Crystal; Symmetry; Case; Method; Remark; Result
AlN; -; Cr incorporated on the Al sublattice, charge +2, spin 1/2, about Cs symmetry, nucleus: N with 1 Cr at 1.81 Å and 3 Al at 1.97 to 1.98 Å, 1.81 Å from the atom with the most spin; DFT-HSE06; -; "smallest-magnitude principal value of the ¹⁴N hyperfine tensor 1.19 MHz; ¹⁴N A-tensor eigenvalue of intermediate magnitude -6.82 MHz; largest-magnitude principal value of the ¹⁴N hyperfine tensor -8.01 MHz; core contribution to A_iso(¹⁴N) 1.30 MHz"
amorphous indium-zinc oxide (1:2 In:Zn); -; "O atom (bonded to 1 In and 3 Zn; 3.11 Å from the defect) at interstitial H (charge -1; as a hydroxyl; nearest metals Zn at 2.3 Å, Zn at 2.4 Å, In at 2.8 Å, Zn at 3.0 Å and In at 3.0 Å)"; LAK on r2SCAN geometries; "such values missed their lab check; a learned potential made the glass; it may ionize in a larger cell; metals trap two of the electrons, and in HSE06 such forms are almost never as stable as charge +1"; nuclear quadrupole coupling constant C_Q of ¹⁷O 1.97 MHz
α-quartz SiO₂; P3₂21; defect pair of S incorporated on the O sublattice and H in an interstitial position, charge-state-specific ground-state geometry; DFT-HSE06; not checked against measurements; "ε(1+/1-) − Ev 4.97 eV; rate of change with pressure of ET − EV for the (+1/-1) level 54 meV/GPa; shift per unit pressure of the (+1/-1) trap depth measured from the conduction band edge, EC − ET 52 meV/GPa"
a shorted capacitor of tetragonal (P4mm) PbZr0.5Ti0.5O3 (001) between Co-ended CoAl(001) electrodes; -; 17 cation planes thick, ending in PbO, ordered alloy, CsCl-type CoAl strained to fit the film, abrupt single-domain model, at the interface that the polarization points away from; r2SCAN+rVV10; not checked against measurements; "density of atomic contacts across the interface between film-side O and electrode-side Co 6.3 per nm²; shortest contact distance between film O and electrode Co atoms 1.75 Å; average O–Co contact length (O in the film, Co in the electrode) 1.78 Å; density of atomic contacts across the interface between film-side Pb and electrode-side Co 6.3 per nm²; shortest contact distance between film Pb and electrode Co atoms 2.49 Å; average Pb–Co contact length (Pb in the film, Co in the electrode) 2.49 Å"
SnF4(001); -; reaction Sn* + 4 F* + CH3CN(g) → Sn vacancy + SnF4(CH3CN)(g) at a top Sn atom (originally bonded to 6 F), 1.65 nm² cell; r2SCAN+rVV10; not checked against measurements; total reaction energy per atom removed 3.69 eV
gaseous TeCl(OSiMe3); -; name: chloro(trimethylsiloxo)tellurium; G0W0@ωB97X-D3(BJ)//ωB97X-D3(BJ); not checked against measurements; "BE of occupied level 2 (levels counted from the highest, degeneracies grouped) 10.7 eV; BE of occupied level 3 (levels counted from the highest, degeneracies grouped) 10.9 eV; BE of occupied level 4 (levels counted from the highest, degeneracies grouped) 11.7 eV; BE of occupied level 5 (levels counted from the highest, degeneracies grouped) 12.0 eV; BE of occupied level 6 (levels counted from the highest, degeneracies grouped) 12.1 eV; BE of occupied level 7 (levels counted from the highest, degeneracies grouped) 13.0 eV"
the reaction cyclo[C(CHO)CHCHCHCH]* → cyclo[C(CO)CHCHCHCH]* + H* on Rh(100); -; -; rev-vdW-DF2; not checked against measurements; ΔE of reaction with adsorbates at infinite separation 0.07 eV
AlH(CH2CHCH2) adsorbed on Al-terminated NiAl(100); -; -; optB88-vdW//rev-vdW-DF2; "the same calculation in rev-vdW-DF2 missed its lab check; some starts fell apart, so it may be short-lived"; E_form (ref. Al(s), CH₄(g), H₂(g)) 1.08 eV
gaseous Te(tBu)F; -; name: (tert-butyl)fluorotellurium; binary-encounter-Bethe (BEB) theory on G0W0 levels//ωB97X-D3(BJ); this method missed its lab check; maximum total electron ionization cross section σ_max 17.7 Å²
silver (111) surface, bare before adsorption, with 13.9 × 10¹⁴ N atoms/cm² adsorbed; -; reaction NH3(g) → N(surface) + 3/2 H2(g), surface unit cell of 0.86 nm²; r2SCAN+rVV10; "this method missed its lab check; a rebuilt layer, which a real surface needn't reach; the slab may be too thin"; mean reaction energy between zero coverage and this coverage 3.60 eV
amorphous indium-gallium oxide (1:2 In:Ga); -; "O atom (bonded to 2 In and 2 Ga; 3.51 Å from the defect) at interstitial H (charge -1; as a hydroxyl; nearest metals Ga at 2.5 Å, Ga at 2.6 Å, In at 2.9 Å, In at 3.1 Å and Ga at 3.3 Å)"; HSE06 on r2SCAN geometries; "such values missed their lab check; a learned potential made the glass; it may ionize in a larger cell; metals trap two of the electrons, and in HSE06 such forms are almost never as stable as charge +1"; nuclear quadrupole coupling constant C_Q of ¹⁷O -2.13 MHz
O at a subsurface interstitial site of the Al/Rh-terminated RhAl(110) surface; -; energetically most favourable site up to 2.15 Å into the slab, at 1.3 O atoms per square nanometre; BEEF-vdW on rescaled rev-vdW-DF2 geometries; the same calculation in rev-vdW-DF2 missed its lab check on pure metals; "absorption energy (O referenced to gas-phase H₂O − H₂, negative = exothermic) 2.69 eV; energy referenced to oxygen adsorbed on the surface 3.28 eV"
O vacancy near the interface in HfO₂/SiO₂/Si(001); -; a-HfO₂ region, 0.9 Å from interface 3 (second interface of SiO₂ with HfO₂), 2-fold Hf, 1-fold Si coordinated; DFT-HSE06; "one site in one model; one charge is only metastable; this method missed its lab check"; "thermodynamic transition level ε(+1/0) relative to the Si valence band maximum -0.28 eV; trap level depth Ec − Et for the +1/0 transition, relative to Ec of silicon 1.41 eV; Et − Ev (+1/0), a-HfO₂ 2.93 eV; thermodynamic transition level (+1/0), energy below the conduction band minimum of amorphous HfO₂ 2.62 eV; Et − Ev (+1/0), a-SiO₂ 3.57 eV; thermodynamic transition level (+1/0), energy below the conduction band minimum of amorphous SiO₂ 3.90 eV"
InN; -; Pt in an interstitial position; DFT-HSE06; "an unsure finite-size correction; a lower state may be missing; spin-orbit coupling matters here, and is left out; less sure for a partly filled d or f shell; this method missed its lab check"; "ε(2+/1+) − Ev 0.31 eV; Ec − ε(2+/1+) 0.37 eV"
(2×1) Si(100) with one chlorine atom chemisorbed on each atom of the surface dimers; -; "etch step (*Si)2(*SiCl)SiCl + HCl(g) → (*Si)2SiCl2 + *SiHCl (HCl breaking the Si-Si dimer bond; doped with As; As in place of a subsurface Si, two bonds from the site), 1.18 nm² supercell"; RPBE//r2SCAN+rVV10; "not checked against measurements; a state is metallic, and so sensitive to the k-mesh"; energy change on adsorption of the intact reactant (negative if bound) 0.05 eV
solid Bi2(Et)4; -; molecular crystal, space group P21/c, Z = 2 in the primitive cell; rev-vdW-DF2; "this method missed its lab check on differences between like compounds; melting and decomposition are ignored; this method overstates metal-organics' vapor pressures, on average over tenfold; this functional's sublimation energies depend on the pseudopotentials"; "log10 vapour pressure (Pa) at 0 °C -0.7; log10 vapour pressure (Pa) at 25 °C 0.8; log10 vapour pressure (Pa) at 50 °C 2.1; log10 vapour pressure (Pa) at 100 °C 4.2; sublimation temperature at 1 Torr vapor pressure 323 K"